{"compound": "SnGeS2", "space_group": "P21/m, #11", "method": "vdW-DF3-opt2", "heat of formation [eV atom⁻¹]": -0.43}